We ran HISS on interstitial B near the interface of Si4O5N2 on Si(001) (0.5 Å into the amorphous Si4O5N2 from interface 2, bonded to 1 O + 2 Si at charge +1, bonded to 1 N + 1 O + 1 Si at charge -1, Fermi level at the VBM of Si, against α-rhombohedral B) (remark: one site in one model; not checked against measurements) and found that its ΔE$_f$, charge state 0 is 2.60 eV. When CH$_3$O(ad) on a Mo(321) slab preloaded with 1.8 acac ligands per nm² (1.67 nm² cell, acac: acetylacetonate) is calculated with rev-vdW-DF2 (remark: this method missed its lab check on clean surfaces; the layer has a lower arrangement that the search missed), the reaction energy to form it from the gases CH$_4$, H$_2$O and H$_2$ is -0.85 eV. When SiHI$_2$ at Ni-terminated Ni$_2$Si(100) (δ phase, b < a < c axis convention) precovered by 13.4 Si per nm² (in-plane cell area 1.05 nm²) is calculated with r2SCAN+rVV10//rev-vdW-DF2 (remark: the same calculation in rev-vdW-DF2 missed its lab check on clean surfaces; the surface itself rearranges), the reaction energy to form it from the gases HI, SiH$_4$ and H$_2$ is -3.02 eV. When an O vacancy near the interface of orthorhombic Hf0.5Zr0.5O2(100) on amorphous Al2O3 (0.8 Å into the orthorhombic Hf0.5Zr0.5O2 from interface 1, at a site bonded to 1 Al + 1 Hf + 1 Zr, Fermi level at the VBM of orthorhombic Hf0.5Zr0.5O2, against O2 molecules) is calculated with r2SCAN (remark: one site in one model; not checked against measurements), the ΔE$_f$, charge state +2 is -0.92 eV, the ΔE$_f$, charge state +1 is 2.74 eV and the ΔE$_f$, charge state 0 is 6.64 eV. We ran rev-vdW-DF2 on Cu(CF3C(O)CC(CF3)O) adsorbed on Al/Cu-terminated η2-CuAl(001) (axes b < c < a) (remark: this method missed its lab check) and found that its formation energy (reference states: Cu(s), H$_2$O(g), CH$_4$(g), HF(g), H$_2$(g)) is 8.35 eV. When single-atom N adsorbate on the Rh(100) facet is calculated with rev-vdW-DF2 (remark: this method missed its lab check), the formation energy relative to NH$_3$(g) and H$_2$(g) is 0.26 eV. We ran rev-vdW-DF2 on Hf(N(CH3)2)3 adsorbed on Si-terminated HfSi(210) (axes b < c < a) (remark: this method missed its lab check) and found that its E$_f$ (vs. Hf(s), CH$_4$(g), NH$_3$(g), H$_2$(g)) is 1.48 eV. When atomic O coadsorbed with a pre-existing C adlayer (11.1 atoms nm⁻²) on Si-terminated Mo$_3$Si(110) (in-plane cell area 1.35 nm²) is calculated with r2SCAN+rVV10//rev-vdW-DF2 (remark: the same calculation in rev-vdW-DF2 missed its lab check on clean surfaces; the surface itself rearranges; the layer rearranges into a lower form than its reference; may include a further rebuilding of the surface), the formation energy relative to H$_2$O(g) and H$_2$(g) is -1.02 eV and the adsorption energy relative to that on the clean surface (positive = destabilized) is -0.42 eV. When H* on Al/Co-terminated CoAl(110) with 3.3 CH$_2$CHCH$_2$* per nm² (in-plane cell area 0.91 nm²) is calculated with r2SCAN+rVV10//rev-vdW-DF2 (remark: the same calculation in rev-vdW-DF2 missed its lab check on clean surfaces; the slab's lower magnetic state isn't used), the formation energy relative to H$_2$(g) is -0.97 eV and the adsorption energy relative to that on the clean surface (positive = destabilized) is -0.12 eV. We ran HSE06 (relaxed in HSE06) on F on O's site in amorphous Ga-Zn oxide (Ga:Zn = 5:1) (at an O site originally bonded to Ga at 1.84 Å, Ga at 1.86 Å, Zn at 2.03 Å, Fermi level at the conduction band minimum, against ½F2 and ½O2) (remark: a learned potential made the glass; not checked against measurements; one site in one model; the ion has left its site, so it's more like an interstitial near a neutral vacancy) and found that its ΔE$_f$ (charge -1) is -0.04 eV. When oxygen interstitial close to the amorphous ZrO$_2$/amorphous SiO$_2$ interface (0.6 Å inside a-ZrO$_2$ from interface 1, coordinated by 2 O (q = +2) or by 2 Si and 1 Zr (q = -2), E$_F$ = E$_V$ of a-ZrO$_2$, O$_2$ molecule reference) is calculated with r2SCAN (remark: one site in one model; its depth differs with its charge; not checked against measurements), the ΔE$_f$, charge state +2 is 0.72 eV. We ran HSE06 on an Al vacancy near the interface of SiO$_2$ on the polar faces of Al$_{0.25}$Ga$_{0.75}$N (3.1 Å into the Al0.25Ga0.75N from interface 1, the metal face, (0001), of Al0.25Ga0.75N against SiO2, at a site bonded to 4 N, Fermi level at the VBM of Al0.25Ga0.75N, against fcc Al) (remark: one site in one model; the defect moves or rebonds away from this site; not converged with the cell's size; an unsure charge correction; a hybrid's energy for a metal is a doubtful reference; not checked against measurements) and found that its ΔE$_f$, charge state +4 is 6.13 eV. When F at an interstitial site in amorphous In-Zn oxide (In:Zn = 1:2 at. ratio) (site where it relaxes to a fluoride ion in the -1 charge state, F coordinated to two In (2.21, 2.23 Å) and one Zn (2.33 Å), Fermi level at the CBM, referenced to ½F$_2$) is calculated with r2SCAN (remark: a learned potential made the glass; not checked against measurements; one site in one model), the ΔE$_f$ (charge -1) is -2.99 eV. We ran HSE06 on C at an interstitial site near the interface between (11$\bar{2}$0)-oriented 4H-SiC and its SiO$_2$ overlayer (2.5 Å into the amorphous SiO2 from interface 2, bonded to 2 O + 1 Si at charge +2, bonded to 2 O + 1 Si at charge -2, Fermi level at the VBM of 4H-SiC, against graphite) (remark: one site in one model; includes a wider rearrangement of the stack; not checked against measurements) and found that its ΔE$_f$, charge state 0 is 3.00 eV. When Ir(C$_2$H$_4$)* on N-precovered Ir(111), 5.8 N nm⁻² (in-plane cell area 1.03 nm²) is calculated with r2SCAN+rVV10//rev-vdW-DF2 (remark: the same calculation in rev-vdW-DF2 missed its lab check on clean surfaces), the E$_{form}$ (ref. Ir(s), CH$_4$(g), H$_2$(g)) is 2.75 eV and the adsorption energy relative to that on the clean surface (positive = destabilized) is 0.55 eV. When NH$_2$* on Cl-precovered Ru(0001), 5.9 Cl nm⁻² (in-plane cell area 1.02 nm²) is calculated with RPBE//rev-vdW-DF2 (remark: the same calculation in rev-vdW-DF2 missed its lab check on clean surfaces), the formation energy relative to NH$_3$(g) and H$_2$(g) is 0.06 eV and the adsorption energy relative to that on the clean surface (positive = destabilized) is 0.24 eV. We ran HSE06 on V_O near the a-La$_2$O$_3$/a-HfO$_2$ interface (distance to interface 1 = 1.3 Å, in a-HfO$_2$, neighbors 3 × Hf, 1 × La, E$_F$ − E$_{VBM}$(a-La$_2$O$_3$) = 0, μ from the O$_2$ molecule) (remark: one site in one model; not converged with the cell's size; not checked against measurements) and found that its ΔE$_f$, charge state -2 is 14.76 eV. We ran RPBE//rev-vdW-DF2 on COH adsorbed on the Al/Ru-terminated RuAl(110) surface (remark: the same calculation in rev-vdW-DF2 missed its lab check) and found that its reaction energy to form it from the gases CH$_4$, H$_2$O and H$_2$ is 1.48 eV. When CH$_3$C(C)CH adsorbed on θ-CuAl$_2$(101) (Al/Cu-terminated) is calculated with rev-vdW-DF2 (remark: this method missed its lab check), the formation energy relative to CH$_4$(g) and H$_2$(g) is 4.48 eV. When atomic H adsorbed on Al/Rh-terminated RhAl(110) precovered with 4.9 AlCl per nm² (1.01 nm² cell) is calculated with optB88-vdW//rev-vdW-DF2 (remark: the same calculation in rev-vdW-DF2 missed its lab check on clean surfaces), the formation energy relative to H$_2$(g) is -0.25 eV and the adsorption energy relative to that on the clean surface (positive = destabilized) is 0.18 eV. When cyclo[C(CH$_2$CH$_3$)CH$_2$CH$_2$CHCH]/Ni$_2$Al$_3$(10$\bar{1}$1) adsorption system (Al-terminated surface) is calculated with RPBE//rev-vdW-DF2 (remark: the same calculation in rev-vdW-DF2 missed its lab check), the formation energy relative to CH$_4$(g) and H$_2$(g) is 6.82 eV. We ran rev-vdW-DF2 on CH$_3$CH$_2$CH$_2$C adsorbed on the Co/Si-terminated CoSi$_2$(110) surface (remark: this method missed its lab check) and found that its formation energy relative to CH$_4$(g) and H$_2$(g) is 2.73 eV. When atomic C adsorbed on Ru/Si-terminated CsCl-type RuSi(110) precovered with 6.2 CO per nm² (0.97 nm² cell) is calculated with RPBE//rev-vdW-DF2 (remark: the same calculation in rev-vdW-DF2 missed its lab check on clean surfaces), the formation energy relative to CH$_4$(g) and H$_2$(g) is 2.72 eV and the adsorption energy relative to that on the clean surface (positive = destabilized) is -0.01 eV. When interstitial H near the interface of GeO2 on Ge(110) (1.3 Å into the amorphous GeO2 from interface 2, bonded to 1 O at charge +1, bonded to 1 O at charge -1, Fermi level at the VBM of Ge, against H2 molecules) is calculated with HSE06 (remark: one site in one model; not checked against measurements), the ΔE$_f$, charge state +1 is -0.16 eV.